{"formula": "BaGe7P12", "sg": "No. 148", "xc": "r2SCAN", "mean phonon frequency (Ba) [cm-1]": 55, "mean phonon frequency (Ge) [cm-1]": 192, "mean phonon frequency (P) [cm-1]": 288}
{"formula": "As4Nd2O9", "sg": "No. 2", "xc": "r2SCAN", "rms displacement along one axis at 298 K (Nd) [Å]": 0.088, "rms displacement along one axis at 298 K (As) [Å]": 0.107, "rms displacement along one axis at 298 K (O) [Å]": 0.129}